Computed values

* (Ca, Ta)-codoped w-GaN with Ca on 33.3% and Ta on 16.7% of cation sites, 0 GPa, one Ga24Ca16Ta8N48 quasirandom supercell, spatially uniform +P to −P switching through P6_3/mmc: DFT (LDA) (remark: the same calculation in r2SCAN+rVV10 missed its lab check; real films switch at far lower fields) forward intrinsic coercive field (maximum-slope estimate from the switching path) 12.0 MV/cm, intrinsic coercive field for backward switching, from the steepest slope of the energy path 13.3 MV/cm
* polar orthorhombic (Pca21) Hf0.5Zr0.5O2 with Mg on 3.12% of the cation sites and compensating vacancies on 1.56% of the O sites, (111)-oriented film at -2% epitaxial strain, biaxial, one Zr16Hf15MgO63 special quasirandom structure, uniform switching through the Pbcm phase, oxygen ions passing through the cation planes: DFT (LDA) (remark: the same calculation in r2SCAN+rVV10 missed its lab check; real films switch at far lower fields) forward intrinsic coercive field (maximum-slope estimate from the switching path) 16.8 MV/cm, intrinsic coercive field for backward switching, from the steepest slope of the energy path 16.0 MV/cm
* polar orthorhombic (Pca21) ZrO2 with Ge on 6.25% of the cation sites, (111)-oriented film at 0% epitaxial strain, biaxial, one Zr30Ge2O64 special quasirandom structure, uniform switching through the Pbcm phase, oxygen ions passing through the cation planes: r2SCAN+rVV10 (remark: this method missed its lab check; real films switch at far lower fields) forward intrinsic coercive field (maximum-slope estimate from the switching path) 16.4 MV/cm, intrinsic coercive field for backward switching, from the steepest slope of the energy path 18.1 MV/cm
* polar orthorhombic (Pca21) ZrO2 with Ce on 6.25% of the cation sites, (001)-oriented film at +1% epitaxial strain, biaxial, one Zr30Ce2O64 special quasirandom structure, uniform switching through the Pbcm phase, oxygen ions passing through the cation planes: r2SCAN+rVV10 (remark: this method missed its lab check; real films switch at far lower fields) forward intrinsic coercive field (maximum-slope estimate from the switching path) 13.2 MV/cm, intrinsic coercive field for backward switching, from the steepest slope of the energy path 13.2 MV/cm
* (Zn, Zr)-codoped w-GaN with Zn on 8.33% and Zr on 8.33% of cation sites, 0 GPa, one Ga40Zn4Zr4N48 quasirandom supercell, spatially uniform +P to −P switching through P6_3/mmc: DFT-r2SCAN (remark: the same calculation in r2SCAN+rVV10 missed its lab check; real films switch at far lower fields) forward intrinsic coercive field (maximum-slope estimate from the switching path) 30.6 MV/cm, intrinsic coercive field for backward switching, from the steepest slope of the energy path 29.7 MV/cm
* polar orthorhombic (Pca21) HfO2 with Al on 6.25% of the cation sites and compensating vacancies on 1.56% of the O sites, (001)-oriented film at 0% epitaxial strain, biaxial, one Hf30Al2O63 special quasirandom structure, uniform switching through the Pbcm phase, oxygen ions passing through the cation planes: r2SCAN+rVV10 (remark: this method missed its lab check; real films switch at far lower fields) forward intrinsic coercive field (maximum-slope estimate from the switching path) 19.4 MV/cm, intrinsic coercive field for backward switching, from the steepest slope of the energy path 15.7 MV/cm
* polar orthorhombic (Pca21) ZrO2 with Sc on 6.25% of the cation sites and compensating vacancies on 1.56% of the O sites, (111) epitaxial film, biaxial strain of -1%, alloy modelled by one Zr30Sc2O63 SQS, spatially uniform switching via a tetragonal structure: DFT-PBEsol (remark: the same calculation in r2SCAN+rVV10 missed its lab check; probably an upper bound; real films switch at far lower fields) forward intrinsic coercive field (maximum-slope estimate from the switching path) 8.4 MV/cm, intrinsic coercive field for backward switching, from the steepest slope of the energy path 7.2 MV/cm
* lanthanum-substituted HfO2 in the ferroelectric o-phase (Pca21) with a cation doping level of 6.25%, a compensating vacancy concentration of 1.56% of O sites and sequential dopant filling of adjacent (001) cation layers, uniform switching with interconversion of polar and spacer layers, Hf30La2O63 supercell, no external stress: r2SCAN+rVV10 (remark: this method missed its lab check; real films switch at far lower fields) forward intrinsic coercive field (maximum-slope estimate from the switching path) 14.9 MV/cm, intrinsic coercive field for backward switching, from the steepest slope of the energy path 14.3 MV/cm